Calculated properties

With r²SCAN+rVV10, we obtain for Cs8H3Br4Cl (space group R-3m) an energy offset between the first and second valence bands of 0.00 eV. With r²SCAN+rVV10, we obtain for Cs2PtCl4F2 (space group I4/mmm) an energy offset between the first and second valence bands of 0.07 eV. With r²SCAN+rVV10, we obtain for Rb2PbO2 (space group P-1) an energy offset between the first and second valence bands of 0.09 eV. With r²SCAN+rVV10, we obtain for SbICl6 (space group P-1) an energy offset between the first and second valence bands of 0.01 eV. With r²SCAN+rVV10, we obtain for Na2Pb3Br8 (space group C2/m) an energy offset between the first and second valence bands of 0.12 eV. With r²SCAN+rVV10, we obtain for CaIn2As2 (space group R-3m) an energy offset between the first and second valence bands of 0.92 eV. Calculations on SrCaLaBiO6 (space group P-4n2) with r²SCAN yield an energy offset between the first and second valence bands of 0.00 eV. With r²SCAN+rVV10, we obtain for CsBaScBr6 (space group P-31c) an energy offset between the first and second valence bands of 0.00 eV.